dielectric-dependent range-separated hybrid r²SCAN predicts that Ti on W's site beside O on Se's site in free-standing monolayer 2H-WSe2 has a favoured charge state q for EF in the middle of the gap of -1 e, an upper end of the range of stable charges of 1 e and a most negative stable charge state of -2 e.
scalar-relativistic MP2 gives the isolated neutral Cr–Y diatomic system (lowest-lying state found, central collision (b = 0), energy in the centre-of-mass frame) (remark: not checked against measurements; less sure, as one determinant describes the pair poorly; far from CCSD(T), as second order isn't enough) a r_min at 3 eV of 1.568 Å.
ωB97M-V//ωB97X-D3(BJ) predicts that the gas-phase dissociation ZnMe(NHMe) → Zn(NHMe) + CH3 (remark: not checked against measurements) has a bond dissociation energy D_0 of 3.28 eV.
r²SCAN with HSE06 band edges gives interstitial Cr in Pb2ZrTiO6 in R3m (remark: a lower state may be missing; less sure for a partly filled d or f shell; an unsure finite-size correction; the host's gap is unsure) a (+5/+6) defect level above the top of the valence band of 0.32 eV and a (+5/+6) defect level below the bottom of the conduction band of 3.56 eV.
RPBE predicts that the MnP-type PtSi(010) / 7 atomic planes of Ta-terminated rock-salt TaN(111) / MnP-type PtSi(010) junction (listed from the bottom up, matched at 1:4:1 surface cells, strained by up to 2.9%, each crystal's close-packed rows turned from the last one's by 15° then 15°) (remark: the same calculation in r2SCAN missed its lab check; an idealized interface; a layer is distorted or partly rebuilt) has a work of adhesion between the TaN and the upper PtSi of 3.47 J/m^2.
transition-state theory on CCSD(T)//PBE0-D3(BJ) gives the gas-phase reaction SiMe3(OEt) + NH3 → SiMe3(NH2) + EtOH (remark: not checked against measurements; the barrier from the reactants' complex may be much higher) a log10(k′/s⁻¹), with k′ the pseudo-first-order rate constant at 100 Pa co-reactant and 200 °C of -14.7, a log10(k′/s⁻¹), with k′ the pseudo-first-order rate constant at 100 Pa co-reactant and 300 °C of -11.7 and a log10(k′/s⁻¹), with k′ the pseudo-first-order rate constant at 100 Pa co-reactant and 400 °C of -9.7.
r²SCAN molecular dynamics gives the recoil ejection of Br from the surface of hydrogen-terminated silicon (111) surface (one H per topmost atom) after replacing 7.8 hydrogen atoms per square nanometer with bromine (PKA: outermost Br with 1 Br–Si bond to the surface, E_PKA = 4.803 eV, direction: outward normal, cell: 1.15 nm², temperature: 0 K, one trajectory) a magnetization integrated over the atomic spheres of the Br at 16.26 fs of 0.00 Bohr magnetons, a magnetization integrated over the atomic spheres of the Br at 35.26 fs of 0.00 Bohr magnetons, a magnetization integrated over the atomic spheres of the Br at 54.24 fs of 0.00 Bohr magnetons, a magnetization integrated over the atomic spheres of the Br at 82.06 fs of 0.29 Bohr magnetons and a magnetization integrated over the atomic spheres of the Br at 117.83 fs of 0.47 Bohr magnetons.
scalar-relativistic LDA gives the isolated neutral Ga–Re diatomic system (most stable electronic state found, E = 0 for the dissociated atoms) (remark: not checked against measurements) an interaction potential at an internuclear distance of 0.35 Å of 8059.6 eV, an interaction potential at an internuclear distance of 0.4 Å of 5455.6 eV, an interaction potential at an internuclear distance of 0.45 Å of 3826.7 eV, an interaction potential at an internuclear distance of 0.5 Å of 2749.5 eV, an interaction potential at an internuclear distance of 0.6 Å of 1450.7 eV and an interaction potential at an internuclear distance of 0.7 Å of 789.2 eV.
B3LYP-D4/C-PCM gives the SiO2 cluster model Si(OH)3-OSiH3 at the first transition state of its H3PO4-facilitated Si–O hydrolysis in water (3 further explicit waters, etchant at 1 mol/L, associative path; at this point: Si-O forms) a Si-O bond distance (bond to the leaving group) of 1.683 Å, an imaginary-mode frequency νi (magnitude) of 110 cm⁻¹, a Si-O distance (forming bond) of 2.232 Å and a forming bond–leaving group bond angle of 178 °.
r²SCAN predicts that an O atom (bonded to 2 In, 1 Ga and 1 Zn; 2.83 Å from the defect) at an O vacancy holding two H (charge 0; as two H on metals; the missing O was bonded to 2 In and 1 Zn; nearest metals In at 2.1 Å, In at 2.1 Å, Zn at 2.2 Å, In at 3.2 Å and Zn at 3.2 Å) in amorphous In-Ga-Zn-O (In:Ga:Zn = 5:1:3) (remark: not checked against measurements; a learned potential made the glass; with the core hole its sign may differ) has an initial-state O 1s core-level binding energy shift relative to the O average in the defect-free film of 0.67 eV and a defect-induced initial-state shift in the O 1s binding energy of the same atom of -0.05 eV.
r²SCAN on r²SCAN+rVV10 geometries predicts that a surface Si atom (bonded to 2 Si and 4 Ti, and to Ru of the adsorbate; 0.1 Å above the adsorbate-free surface's top heavy atom) beside intact adsorbed RuCp2 on pristine C54 TiSi2(001) (θ = 0.64 nm⁻²) (remark: the thin slab distorts; the surface is metastable, as it has a lower form; partly dissociated, with a bond stretched by over 18%) has an atoms-in-molecules (AIM) charge on Si in the ground state of -0.16 e and a Bader charge of Si with the core hole (hole charge included) of -0.86 e.
ωB97M-V//r²SCAN+rVV10 gives the etch reaction ZnF2(s) + H(Me2amd)(g) → ZnF(Me2amd)(g) + HF(g) (Me2amd = N,N'-dimethylacetamidinate) of ZnF2 bulk phase in P42/mnm (remark: only r2SCAN+rVV10 has a lab check's verdict) a total reaction energy per atom removed of 2.59 eV.
r²SCAN gives Si_Hf in monoclinic hafnium oxide (charge state -1, C1 symmetry) a ⟨d(Si–O)⟩ over 3 O neighbors of the defect Si of 1.680 Å and a total magnetic moment (spin contribution) of 1 Bohr magnetons.
ωB97M-V//ωB97X-D3(BJ) gives gaseous ReOCl (name: chlorooxorhenium) (remark: the singlet is spin-contaminated, so the true gap is probably about twice this) a singlet–triplet electronic energy gap (ES − ET) of 0.35 eV.
HISS + transition-state theory with a kT/h prefactor predicts that oxygen vacancy near the a-ZrO2/a-SiO2 interface (0.3 Å into the amorphous ZrO2 from interface 1, total charge +2, reaction: H in the O vacancy + H on a nearby anion → the vacancy + H2) (remark: one path at one site in one model; not checked against measurements) has a common logarithm of the zero-point-corrected back-reaction rate in s⁻¹ at 125 °C of -8.9 and a common logarithm of the zero-point-corrected back-reaction rate in s⁻¹ at 400 °C of 0.2.
transition-state theory on optB88-vdW//r²SCAN+rVV10 (no better than guessing on published processes) predicts that the initial uptake of tetrakis(ethylmethylamido)hafnium after the inhibitor butanethiol (100 Pa; a full layer wherever it stays) on bare Cu(111) vs. a-SiO2 (4.1 OH/nm²) (precursor supplied at 10 Pa) (remark: r2SCAN+rVV10 missed its lab check on sticking probabilities; first steps on ideal surfaces, not a film's selectivity; one patch of a glass that a learned potential made; the limits are for a further step that takes 1 s or no time; the slab has a lower form; this approach missed its lab check on selectivity; uptake on Cu(111) is rough; uptake on SiO2 may be too high) has a lower bound on log10 of the ratio of uptake rates, Cu(111) to SiO2, at 150 °C of -34.5, a lower bound on log10 of the ratio of uptake rates, Cu(111) to SiO2, at 250 °C of -29.5, an upper limit of log10 of the uptake rate on Cu(111) over that on SiO2 at 150 °C of -20.9 and an upper limit of log10 of the uptake rate on Cu(111) over that on SiO2 at 250 °C of -18.4.